With r2SCAN-D4//ωB97X-D3(BJ), we obtain for the gas-phase ion-pair formation e⁻ + AlMe(PH3) → Al(PH3)⁺ + CH3⁻ + e⁻ (remark: not checked against measurements) a thermochemical threshold Eth(0 K) of 8.29 eV.